## Sn4GeSeTe4 (Cm), Sn-site Li (Li_Sn) (site 1 of 4), 25% Li-doped
PBE results
calculated ε(lowest unoccupied) − ε(highest occupied): 0.000 eV